DFT results

- clean W(110), reaction [C4H9S]* + HfCp2Me2 → Me* + [C4H9S]Hf(C5H5)2Me (HfCp2Me2 = bis(cyclopentadienyl)dimethylhafnium) at a full inhibitor layer of butanethiol (bound by BuSH → C4H9S* + ½ H2; 6.1 per nm²), less one molecule per cell,, 1.48 nm² slab cell, gas phase at 10 Pa: transition-state theory on optB88-vdW//r2SCAN+rVV10 (remark: not checked against measurements; from a constrained structure, not a true saddle; the final products' energy is unknown; the reference layer relaxed to a lower form; with estimated vibrations) log10 of the net rate per site in s⁻¹, ignoring competing reactions (150 °C) -54.4, log10 of the net rate per site in s⁻¹, ignoring competing reactions (250 °C) -44.8, log10 of the net rate per site in s⁻¹, ignoring competing reactions (350 °C) -38.2
- chlorinated monoclinic HfO2(-111) surface with 2.3 terminal and 6.9 bridging Cl atoms per nm², MoO2Cl2 adsorbed, 1.31 nm² supercell: rev-vdW-DF2//r2SCAN+rVV10 (remark: not checked against measurements; includes the strain of a crowded layer) molecular adsorption energy (negative if bound) -0.38 eV
- clean Cu(111), reaction [C4H7O2]* + Ru(EtCp)2 → EtCp* + [C4H7O2]Ru(EtCp)* (Ru(EtCp)2 = bis(ethylcyclopentadienyl)ruthenium) at a full inhibitor layer of butanoic acid (bound by nPrCOOH → C4H7O2* + ½ H2; 6.1 per nm²), 1.48 nm² supercell: rev-vdW-DF2//r2SCAN+rVV10 (remark: not checked against measurements; a surface atom is drawn up, over an unknown barrier; from a constrained structure, not a true saddle) transition-state energy (relative to the separated reactants) 6.99 eV, activation barrier (from the adsorbed state) 7.44 eV
- amorphous SiO2 with 4.1 OH per 100 Å² of surface, hydridodimethylaluminium adsorbed on a full inhibitor layer of (dimethylamino)trimethylsilane (bound by SiMe3(NMe2) + H* → SiC3H9* + C2H7N; 2.8 per nm²), 1.45 nm² supercell: optB88-vdW//r2SCAN+rVV10 (remark: not checked against measurements; one patch of a glass that a learned potential made; the slab has a lower form) molecular adsorption energy (negative if bound) -0.79 eV